{"compound": "monoclinic VNbO4", "space_group": "No. 4", "method": "r2SCAN meta-GGA", "largest spin moment on one atom [μB]": 1.486}
{"compound": "cubic Mg2TlAl", "space_group": "No. 216", "method": "DFT (PBE)", "density of states within about 0.2 eV of the Fermi level [states/eV per atom]": 0.419}